Calculated properties

[PBEsol] PbMn2Cl6 (space group P-31m), (10-11) surface, 12.4 Å film: γ_surf = 0.18 J m⁻²
[HISS] CaSn₂O₃ (space group Pnma), 2D form, 2-layer slab: electron affinity = 2.80 eV
[r²SCAN] Mn₂Ni₃Cu₃ (space group R32): a-axis length = 6.763 Å, cell length c = 7.285 Å, D_calc = 8.229 g/cm^3, mean nearest-neighbour distance = 2.380 Å, mean Mn–neighbor distance (12 nearest neighbors) = 2.590 Å
[PBEsol] Pt3Au (space group Pm-3m) (remark: doubtful): mixing energy relative to Pt and Au in the Fm-3m structure = 60.63 meV per atom
[PBEsol] Ti₅As₂S (space group Pbam): ΔEf = -1.07 eV/atom
[PBEsol+U+SOC] MoInO4 (space group Cmmm): orientationally averaged effective hole mass (harmonic average) = 1.407 mₑ, maximum site-projected spin moment = 0.974 μ_B, maximum absolute m_orb over all atomic sites = 0.045 μ_B
[PBEsol] Ti₂SnN, (11-20)-cut slab, slab thickness of about 8 Å, indexed in the ordered cell, Sn atoms nearest the surface replaced with Pb: work function = 3.61 eV
[PBEsol] BaCaSn(001) (space group Pnma), 4.8 Å thick film: ionisation energy = 2.23 eV
[HSE06] Cs₂BaCd₂Se₄(010) (space group C2/m), 6.7 Å thick film: theoretical minimum direct band gap = 1.248 eV
[OFR2] Hf₂MnRh (space group P4/mmm), Mn_Rh× defect, relative to the pure elements, supercell of 32 atoms (remark: doubtful: it includes the strain energy of another functional's geometry): defect formation enthalpy ΔHf = 1.94 eV
[LDA] ZrBrCl (space group P2₁/m), 2D form, 2-layer slab (remark: doubtful): CBM effective mass = 0.50 mₑ
[PBEsol] PrAl₂Si₂ (space group P-3m1): magnetization M = 0.47 μB/atom
[PET-OMat-S (machine-learned potential)] InMnF₃(010) (space group Ama2), 13.5 Å thick film (remark: not the ground state): γ_surf = 0.11 J m⁻²
[r²SCAN] Cu₂Cr₃TaS₈ (space group P2/m), Al_Cr defect (site 2 of 2), 1-in-6 replacement (remark: not the ground state): electronic DOS in a window of about ±0.4 eV centered on the Fermi energy = 0.124 states/eV per atom, spin polarization near the Fermi level = -2.25 %, total magnetization of the cell = 14.98 μ_B, maximum site-projected spin moment = 2.934 μ_B
[HSE12s] Mo₂CoNiSi₂(11-20) (space group R3m), 5.8 Å thick film: electronic DOS in a window of about ±0.2 eV centered on the Fermi energy = 0.444 states/eV per atom
[r²SCAN] Tl₃InCu₂Cl₄Br₄ (space group Amm2) (remark: doubtful: it includes the strain energy of another functional's geometry): E_mix (ref. Tl₂CuCl₂Br₂ and In₂CuCl₂Br₂, both I4/mmm) = -3.075 meV per atom
[HSE06] NbRh₂Al₃, (110)-cut slab, slab thickness of about 8 Å, indexed in the ordered cell, Al atoms nearest the surface replaced with Ag: theoretical VBM–CBM gap = 0.00 eV
[PBEsol] Rb₂AgCl₇(010) (space group C2/m), 6.9 Å thick film: electron affinity = 5.94 eV
[SCAN+rVV10] Cr4AlTe8 (space group F-43m), neutral Cr vacancy, 26-atom cell, from the pure elements (remark: doubtful: it includes the strain energy of another functional's geometry): defect formation enthalpy ΔHf = 2.48 eV
[r²SCAN] NbVInC (space group P-3m1), Zr_Nb defect, 1-in-8 replacement: electronic DOS in a window of about ±0.4 eV centered on the Fermi energy = 0.544 states/eV per atom
[TM] Hf₃NbC₂Si₂(11-20) (space group P3m1), 8.0 Å thick film: electronic DOS in a window of about ±0.2 eV centered on the Fermi energy = 0.433 states/eV per atom
[PBEsol] Pd₅Au₂Te(100) (space group I4/mmm), 4.1 Å thick film: γ_surf = 1.36 J m⁻²
[PBEsol] KNbO₃ (space group Pm), As_Nb defect, 1-in-6 replacement: substitutional energy = 6.29 eV
[AM05] CsAgCl3 (space group I4/mmm), neutral Ag vacancy (4-fold site), 40-atom cell: electronic DOS in a window of about ±0.4 eV centered on the Fermi energy = 0.280 states/eV per atom
[PBEsol] Ni₇Au₂ (space group P-31m), Fe_Ni defect (next to 6 Au and 6 Ni), 1-in-21 replacement: electronic DOS in a window of about ±0.4 eV centered on the Fermi energy = 1.397 states/eV per atom, spin polarization near the Fermi level = -63.59 %, total magnetization of the cell = 14.51 μ_B, maximum site-projected spin moment = 2.942 μ_B
[optB86b-vdW] YScAu2Ga2 (space group P-3m1) (remark: doubtful: it includes the strain energy of another functional's geometry): ΔEf = -0.81 eV/atom
[PBEsol] La₆NSe₃S₂ (space group C2/m), Va_La× defect (site 2 of 2), relative to the pure elements, supercell of 36 atoms: defect formation enthalpy ΔHf = 2.84 eV
[r2SCAN+D3(BJ)] Rb2RhF6 (space group P-3m1), (11-20) surface, 8.8 Å film: electron affinity = 6.20 eV
[r2SCAN+D3(BJ)] HfSn2S2Se4 (space group C2/m), sheet, 2 layers: cleaving energy = 0.31 J m⁻²
[r²SCAN] ordered HfPtSe₁.₅Te₂.₅ (space group P1): electronic DOS in a window of about ±0.4 eV centered on the Fermi energy = 0.170 states/eV per atom
[r²SCAN] Ca3RhCu (space group Pmmn): volume = 25.4 Å^3/atom
[rev-vdW-DF2] ordered Zr₀.₇₅Ti₀.₂₅Se₂ (space group R-3m): C33 = 36.01 GPa, C44 = 3.24 GPa, VRH Poisson's ratio = 0.301